MACE-MPA-0 (machine-learned potential) predicts that VWSi4 in Cmmm has a mean atomic volume of 13.2 Å3/atom. rev-vdW-DF2 predicts that W3MoSe4Te4 in P3m1 (-2% isotropic strain within the (0001) plane) has a ΔE vs. the undeformed cell of 11.65 meV per atom and a mean in-plane stress σ_∥ (positive = tensile) of -4.007 GPa. HSE06@PBE gives CSi5N8 in I-4 (-0.5% [001] uniaxial strain) a calculated electronic band gap of 3.68 eV. PBEsol predicts that HgZnSSe in R3m (-3.6% [0001] uniaxial strain) (remark: without LO-TO splitting) has a highest phonon wavenumber at q = 0 (without LO–TO splitting) of 277 cm^-1.